{"compound": "interstitial O in amorphous Ga-Zn oxide (Ga:Zn = 1:2)", "system": "at a site where it rests at charge 0 as a peroxide ion, with O bonded to Zn at 1.97 Å, Zn at 2.04 Å, Zn at 2.20 Å, and O bonded to Zn at 2.01 Å, Ga at 2.20 Å, Zn at 2.50 Å, Fermi level at the conduction band minimum, against ½O2", "method": "r2SCAN", "remark": "a learned potential made the glass; not checked against measurements, and a related check on crystals missed; a single hole may be bound too weakly; one site in one model", "E^f (q = -1) [eV]": -0.34}
{"compound": "amorphous InGaZnO₄ (a-InGaZnO₄)", "system": "In atom (bonded to 5 O and 1 H; to 6 O without the defect; 2.09 Å from the defect) at an O vacancy holding one H (charge +1; as H on metal; the missing O was bonded to 3 In and 1 Zn; nearest metals Zn at 1.8 Å, In at 2.2 Å, In at 2.3 Å, In at 2.5 Å and Zn at 3.0 Å)", "method": "r2SCAN", "remark": "such values missed their lab check, which had only other elements; a learned potential made the glass", "C_Q(¹¹⁵In) [MHz]": -224, "ηQ": 0.75}
{"compound": "sublimation 2 Zn(C4H7O2)2(s) → Zn2C16H28O8(g) (C4H7O2 has SMILES CC(C)C(=O)[O-])", "system": "chain structure, space group P21, 4 formula units per primitive cell", "method": "r²SCAN-D4//rev-vdW-DF2", "remark": "the same calculation in rev-vdW-DF2 missed its lab check on differences between like compounds; the volume may be wrong, to judge by measurements", "ΔE_sub (static, no vibrations) [kJ/mol]": 236.7, "approximate solid-to-gas enthalpy change at 298 K (static energy change − 2RT) [kJ/mol]": 231.7}
{"compound": "Mo", "space_group": "Im-3m", "system": "in uniaxial strain normal to (100), lateral lattice held", "method": "PBEsol", "true stress σ at a tensile strain of 1.2% [GPa]": 5.76, "true stress σ at a tensile strain of 3% [GPa]": 13.5, "true stress σ at a tensile strain of 6% [GPa]": 24.4, "true stress σ at a tensile strain of 9% [GPa]": 32.8}
{"compound": "4-atom Au cluster on clean Si(100), p(2×2) asymmetric-dimer reconstruction", "system": "unreacted with the surface", "method": "HSE06+D3(BJ)//r²SCAN+rVV10", "remark": "the same calculation in r2SCAN+rVV10 missed its lab check; may include a change of the surface itself; rests on an intact structure that is metastable against reacting with the surface", "energy of the heaped or upright form less the flat-lying form [eV]": 0.71}
{"compound": "the reaction Al(CH3)3F* + RuOF3* → Al(CH3)2F* + RuO(CH3)F3* on Ru(0001)", "method": "RPBE//rev-vdW-DF2", "remark": "a bond is so stretched that an adsorbate may be little more than its pieces; a pose with a barely broken bond is lower; the barrier may be far too high, as the path may not begin at the reactant's lowest pose; the path may not begin at the reactant's pose; only an estimate, as no saddle converged; a reactant or product has no intact minimum", "ETS − EIS, with the reactants adsorbed separately as the initial state [eV]": 2.03}
{"compound": "hydroxylated α-Al2O3(0001), with 15.3 bridging OH per nm²", "system": "band of the bend of OH bonded to two Al (mixed with the bend of OH bonded to two Al and Hf; the lower in wavenumber of 2 such; one mode per cell) at the reacting site after the step O-H* + HfCl4 → O-HfCl3* + HCl, 1.4 nm² cell", "method": "r²SCAN+rVV10", "remark": "the product may have lower forms", "band composition (share of the assigned motion) [%]": 67}
{"compound": "the gas-phase reaction Zn(C2H5)F → Zn(C2H5) + F", "method": "a collision-limit estimate on ωB97M(2)//PBE0-D3(BJ) with Lindemann falloff", "remark": "not checked against measurements", "log10 of an upper bound on the rate constant in s⁻¹ at 300 °C, in 100 Pa of N₂": -31.5}
{"compound": "m-HfO₂", "system": "substitutional copper impurity at the hafnium site, spin-polarized, total moment 2 μB at charge state -1 and 1 μB at charge state -2, not the lowest-energy structure but a metastable one at charge state -1", "method": "DD-r²SCAN", "remark": "the host also self-traps holes; such values missed their lab check", "Eem for hole capture at q = -2 (vertical, if radiative) [eV]": 0.51, "E_opt (vertical), hole photoionization to the valence band from charge -1 [eV]": 3.27}
{"compound": "elementary step CHCH(O)CHCHC* + * → CCHCHCHO* + CH* on W(110)", "method": "r²SCAN+rVV10//rev-vdW-DF2", "remark": "the same calculation in rev-vdW-DF2 missed its lab check", "forward barrier Ea,fwd, referenced to the adsorbed reactant [eV]": 0.34}
{"compound": "Ir(111)-(2×2) with 0.25 ML of O in fcc sites", "system": "O atom (bonded to H and O, and to Ir of the surface; donating an H bond to O) of intact adsorbed H2O2, surface concentration Γ = 0.98 nm⁻²", "method": "r²SCAN ΔSCF on r²SCAN+rVV10 geometries", "remark": "at best metastable, as a reacted form is lower", "O 1s core-level binding energy (CLBE, Fermi-level reference, aligned to one measured peak) [eV]": 533.22}
{"compound": "reaction HI* + O* → OH* + I* on Al/Rh-terminated RhAl(110)", "method": "harmonic transition-state theory on rev-vdW-DF2", "remark": "this method missed its lab check on barriers", "log10 of the forward rate constant in s⁻¹ at 200 °C, per site at unit coverages": 13.0, "log10 of the forward rate constant in s⁻¹ at 300 °C, per site at unit coverages": 12.9, "log10 of the forward rate constant in s⁻¹ at 400 °C, per site at unit coverages": 12.9, "log₁₀(k_−1/s⁻¹), reverse step, per site with θ = 1 for each reacting adsorbate, T = 300 °C": 1.3}
{"compound": "ZB GaAs", "system": "interstitial carbon atom, charge +1, spin 1/2, about C2v symmetry, nucleus: Ga with 4 As at 2.44 to 2.45 Å, 7.33 Å from the atom with the most spin, mean of 4 alike", "method": "PBEsol on HSE06 geometries", "Voronoi spin population of the atom [electrons]": 0.004}
{"compound": "5-layer stack of WSe2 in AbA BcB AbA BaB CbC stacking", "system": "atomic planes listed from the bottom, A/B/C for anions and a/b/c for cations", "method": "rev-vdW-DF2 with spin-orbit coupling", "remark": "not checked against measurements", "average electrostatic potential at the atoms of layer 2 relative to those of layer 1 (layers numbered from the bottom) [mV]": -40.2, "average electrostatic potential at the atoms of layer 3 relative to those of layer 2 (layers numbered from the bottom) [mV]": 49.6, "average electrostatic potential at the atoms of layer 4 relative to those of layer 3 (layers numbered from the bottom) [mV]": 1.8, "average electrostatic potential at the atoms of layer 5 relative to those of layer 4 (layers numbered from the bottom) [mV]": 41.7}
{"compound": "clean RuAl(110) slab", "system": "C atom (bonded to 3 H and Ga) of intact adsorbed GaMe3, surface concentration Γ = 1.00 nm⁻²", "method": "r²SCAN ΔSCF on r²SCAN+rVV10 geometries", "remark": "not checked against measurements; at best metastable, as a reacted form is lower", "ΔBE(C 1s) vs. C bonded to 3 H and Ga in GaMe3(g) (adsorbate-free surface work function added) [eV]": -1.62, "initial-state part of the C 1s shift (relative to C bonded to 3 H and Ga in gaseous GaMe3, after adding the adsorbate-free surface's work function) [eV]": 0.51, "final-state (screening) part of the C 1s shift (relative to C bonded to 3 H and Ga in gaseous GaMe3, after adding the adsorbate-free surface's work function) [eV]": -2.13}
{"compound": "one Pt dopant at a first-layer Pd lattice site of the Pd(100) slab", "method": "BEEF-vdW on rescaled rev-vdW-DF2 geometries", "remark": "the same calculation in rev-vdW-DF2 missed its lab check on pure metals", "reaction energy ΔE for host + Pt(s) → Pt-substituted host + Pd(s) [eV]": 0.13, "energy of segregation from the corresponding site 3.9 Å deep to this site (negative if favorable) [eV]": 0.20}
{"compound": "non-crystalline In–Ga–Zn oxide with [In]:[Ga]:[Zn] = 2:1:1", "system": "In atom (bonded to 6 O at 2.04 to 2.58 Å), sample 5, generated by quenching, no defect introduced", "method": "r²SCAN with semicore states", "remark": "such values missed their lab check, which had only other elements; a learned potential made the glass", "C_Q(¹¹⁵In) [MHz]": -229}
{"compound": "HfO₂ in the monoclinic P21/c phase with cation-site fractions of 6.25% Gd and 3.12% Ce and a compensating O-site vacancy fraction of 1.56%", "system": "fully relaxed Hf₂₉Gd₂CeO₆₃ supercell, one special quasi-random structure", "method": "r²SCAN+rVV10", "effective coordination number of Gd": 6.7, "mean bond distance of Gd to its bonded neighbours [Å]": 2.291, "effective coordination number of Hf": 6.6, "mean bond distance of Hf to its bonded neighbours [Å]": 2.126, "effective coordination number of Ce": 6.0, "mean bond distance of Ce to its bonded neighbours [Å]": 2.248}
{"compound": "orthorhombic PtF6", "space_group": "Pnma", "method": "optB88-vdW//rev-vdW-DF2", "remark": "not checked against measurements; open d shells are described poorly without a U", "harmonic formation free energy at 200 °C relative to solid Pt and gaseous F₂ at 1 bar [eV/atom]": -0.895, "harmonic formation free energy at 300 °C relative to solid Pt and gaseous F₂ at 1 bar [eV/atom]": -0.832, "harmonic formation free energy at 400 °C relative to solid Pt and gaseous F₂ at 1 bar [eV/atom]": -0.769}
{"compound": "gas-phase dissociation MoCp(allyl) → Mo(allyl) + Cp", "method": "r²SCAN-D4//ωB97X-D3(BJ)", "remark": "not checked against measurements; a ground state's spin is unsure", "bond dissociation energy (BDE) at 0 K [eV]": 3.94}
{"compound": "alpha-quartz GeO₂", "space_group": "P3₁21", "system": "defect pair of an interstitial hydrogen atom and an interstitial hydrogen atom, charge-state-specific ground-state geometry", "method": "DD-r²SCAN", "remark": "not checked against measurements", "relaxation volume of the defect with charge 0 [Å3]": 17.2, "dE_f/dε for biaxial strain in the (001) plane, tension positive, q = 0 [meV/%]": -73, "dE_f/dε for uniaxial stress ∥ [100] (ε > 0 in tension, q = 0, min. over orientations) [meV/%]": -31, "highest slope of formation energy vs. tensile strain among defect orientations, uniaxial stress along [100], charge 0 [meV/%]": -18}
{"compound": "isolated system of one neutral yttrium atom and one neutral lanthanum atom", "system": "lowest-energy spin-unrestricted solution found", "method": "scalar-relativistic r²SCAN", "mean-square total spin ⟨S²⟩ at a distance of 2.4 Å": 0.02}
{"compound": "TiO₂:Al (rutile, 2 Al_Ti + 1 V_O in 8 f.u.)", "system": "lowest arrangement found, (110) film strained 50% of the way to the lattice of MoO2, space group Cm, the ideal rutile cell's axes a ≤ b, single domain at 0 K and fixed strain", "method": "r²SCAN+rVV10 with PBEsol's Born charges and ε∞", "remark": "this method missed its lab check; the cell is polar, so this may be a frozen ferroelectric's response; undoped rutile TiO2 comes out much too soft", "ΔD/(ε0 ΔE) normal to the film between E = ±1 MV/cm": 42.2, "polarisation response to a 1 MV/cm field normal to the film, in the less polarisable sense [μC/cm²]": 2.96, "out-of-plane Wst at 1 MV/cm (stiffer field polarity) [J/cm³]": 1.42}
{"compound": "ScGe", "space_group": "Cmcm", "system": "(001) top surface, current in that plane and perpendicular to [100], single crystal with fully diffuse surfaces", "method": "r²SCAN + a Boltzmann size-effect model", "remark": "not checked against measurements; its bulk resistivity comes from a calculation that missed its lab check", "resistivity of a 5 nm wide square wire at 295 K [μΩ cm]": 111, "resistivity of a 10 nm wide square wire at 295 K [μΩ cm]": 69.7, "resistivity of a 20 nm wide square wire at 295 K [μΩ cm]": 49.8}